DFT results

* Fe<sub>2</sub>Ni<sub>9</sub>Au (No. 123): r²SCAN (remark: metallic, and in good metals electrons carry most of the heat) ratio of bulk modulus to shear modulus 2.21, longitudinal elastic wave velocity (v<sub>l</sub>) 5.68 km/s, v<sub>t</sub> 3.02 km/s, average sound velocity 3.37 km/s, Debye temperature θ<sub>D</sub> 447 K, κ<sub>L</sub>,min 1.3 W m-1 K-1
* CuNpSe2 (P21/c): r²SCAN ratio of bulk modulus to shear modulus 1.88, longitudinal elastic wave velocity (v<sub>l</sub>) 3.63 km/s, v<sub>t</sub> 2.03 km/s, average sound velocity 2.26 km/s, Debye temperature θ<sub>D</sub> 239 K, κ<sub>L</sub>,min 0.54 W m-1 K-1
* BaGa<sub>2</sub>O<sub>4</sub> (No. 40): r²SCAN ratio of bulk modulus to shear modulus 2.32, longitudinal elastic wave velocity (v<sub>l</sub>) 5.04 km/s, v<sub>t</sub> 2.64 km/s, average sound velocity 2.95 km/s, Debye temperature θ<sub>D</sub> 351 K, κ<sub>L</sub>,min 0.91 W m-1 K-1
* KF·2H<sub>2</sub>O (No. 26): r2SCAN+rVV10 ratio of bulk modulus to shear modulus 3.35, longitudinal elastic wave velocity (v<sub>l</sub>) 4.58 km/s, v<sub>t</sub> 2.12 km/s, average sound velocity 2.39 km/s, Debye temperature θ<sub>D</sub> 318 K, κ<sub>L</sub>,min 0.98 W m-1 K-1
* FeIr<sub>5</sub>Al<sub>4</sub> (No. 123): r²SCAN (remark: metallic, and in good metals electrons carry most of the heat) ratio of bulk modulus to shear modulus 1.98, longitudinal elastic wave velocity (v<sub>l</sub>) 5.51 km/s, v<sub>t</sub> 3.02 km/s, average sound velocity 3.37 km/s, Debye temperature θ<sub>D</sub> 422 K, κ<sub>L</sub>,min 1.1 W m-1 K-1
* LaPt2In7 (I4/mmm): r²SCAN (remark: metallic, and in good metals electrons carry most of the heat) ratio of bulk modulus to shear modulus 1.97, longitudinal elastic wave velocity (v<sub>l</sub>) 3.80 km/s, v<sub>t</sub> 2.09 km/s, average sound velocity 2.33 km/s, Debye temperature θ<sub>D</sub> 242 K, κ<sub>L</sub>,min 0.54 W m-1 K-1
* Tb<sub>4</sub>Co<sub>2</sub>C<sub>3</sub> (No. 10): r²SCAN (remark: metallic, and in good metals electrons carry most of the heat) ratio of bulk modulus to shear modulus 2.05, longitudinal elastic wave velocity (v<sub>l</sub>) 4.41 km/s, v<sub>t</sub> 2.40 km/s, average sound velocity 2.67 km/s, Debye temperature θ<sub>D</sub> 305 K, κ<sub>L</sub>,min 0.75 W m-1 K-1
* Sr<sub>5</sub>Ga<sub>2</sub>As (No. 140): r²SCAN (remark: metallic, and in good metals electrons carry most of the heat) ratio of bulk modulus to shear modulus 1.76, longitudinal elastic wave velocity (v<sub>l</sub>) 3.56 km/s, v<sub>t</sub> 2.02 km/s, average sound velocity 2.25 km/s, Debye temperature θ<sub>D</sub> 209 K, κ<sub>L</sub>,min 0.41 W m-1 K-1